Computed values

rev-vdW-DF2 predicts that Rh(CH2CCH2)(CO)2 adsorbed on Si-terminated MnP-type RhSi(011) (axes b < a < c) has a nearest surface Si distance from adsorbate Rh of 2.43 Å, a shortest adsorbate-surface Rh-Rh bond length of 2.76 Å, a nearest surface Si distance from adsorbate C of 1.91 Å, a nearest surface Rh distance from adsorbate C of 2.10 Å, a maximum Rh-C bond length within the adsorbate of 2.19 Å and a length of the longest C-C bond within the adsorbed species of 1.54 Å.